{"compound": "Ba3In2O5F2", "space_group": "I4/mmm", "system": "Ti_In, 1 in every 4 substituted", "method": "DFT-PBEsol", "substitution energy E_sub [eV]": -3.60}
{"compound": "WMo2TaN4 (tungsten molybdenum tantalum nitride)", "space_group": "P-6m2", "system": "Sn_Mo, 1 in every 8 substituted", "method": "optB88-vdW", "remark": "doubtful: it includes the strain energy of another functional's geometry", "substitution energy E_sub [eV]": 4.13}
{"compound": "Hf2TiCN2", "space_group": "I4mm", "system": "Sn_Ti, 1 in every 5 substituted", "method": "PET-OMAD-S (machine-learned potential)", "substitution energy E_sub [eV]": 5.61}
{"compound": "Hf2TiN3 (hafnium titanium nitride)", "space_group": "C2/m", "system": "O_N (site 2 of 2), 1 in every 15 substituted", "method": "DFT-PBEsol", "substitution energy E_sub [eV]": -1.09}
{"compound": "AuGaAl intermetallic", "space_group": "I-4m2", "system": "In_Ga, +4.5% (001) epitaxial strain, dopant fraction 1/8", "method": "DFT-PBEsol", "substitution energy E_sub [eV]": 0.22}
{"compound": "Ta2VC3", "space_group": "C2/m", "system": "Mo substituting for Ta, 1 in 10", "method": "DFT-r2SCAN", "substitution energy E_sub [eV]": 1.42}
{"compound": "GeSiC2", "space_group": "P-6m2", "system": "Al substituting for Ge, 1 in 9", "method": "rev-vdW-DF2", "substitution energy E_sub [eV]": 0.18}
{"compound": "Ga2Al2SiO8", "space_group": "Cm", "system": "Ge_Al (6-fold site), 1 in every 4 substituted", "method": "DFT-PBE", "substitution energy E_sub [eV]": 5.55}
{"compound": "TiPdGe (titanium palladium germanide)", "space_group": "P-62m", "system": "Sb_Ge (next to 6 Pd and 3 Ti), 1 in every 9 substituted", "method": "DFT-r2SCAN", "substitution energy E_sub [eV]": 0.45}
{"compound": "WSTe", "space_group": "P3m1", "system": "P_Te (site 1 of 4), 1 in every 12 substituted", "method": "PET-OMAD-S (machine-learned potential)", "remark": "doubtful: it includes the strain energy of another functional's geometry", "substitution energy E_sub [eV]": -0.54}
{"compound": "ZrPdSn", "space_group": "F-43m", "system": "Al substituting for Sn, 1 in 8", "method": "PET-OMAD-S (machine-learned potential)", "substitution energy E_sub [eV]": 0.63}
{"compound": "ordered Mg0.25Cd0.75S", "space_group": "R3m", "system": "Au_Mg, 1 in every 4 substituted", "method": "MACE-MPA-0 (machine-learned potential)", "substitution energy E_sub [eV]": 3.36}
{"compound": "LiBaP (lithium barium phosphide)", "space_group": "P31m", "system": "Se_P (next to 3 Ba and 6 Li), 1 in every 9 substituted", "method": "DFT-PBEsol", "substitution energy E_sub [eV]": -0.56}
{"compound": "Al13Os4 intermetallic", "space_group": "P-1", "system": "Sn_Al (site 7 of 7), 1 in every 26 substituted", "method": "DFT-PBE", "substitution energy E_sub [eV]": 1.78}
{"compound": "CaGaGeH", "space_group": "P3m1", "system": "Sn_Ga, 1 in every 9 substituted", "method": "MACE-MPA-0+D3(BJ) (machine-learned potential)", "substitution energy E_sub [eV]": 1.12}
{"compound": "Ti2NbAlC2", "space_group": "P3m1", "system": "Mo substituting for Nb (6-fold site), 1 in 8", "method": "DFT-PBE", "substitution energy E_sub [eV]": 0.92}